First-principles data

CdInGaSe₄ (I4̄) / GGA-PBE (remark: doubtful) / mean clamped-ion dielectric constant: 7.718 / n∞ (orientational average): 2.778
ordered Ge₀.₅Si₀.₅O₂ (C222₁) / GGA-PBEsol / mean clamped-ion dielectric constant: 2.605 / n∞ (orientational average): 1.614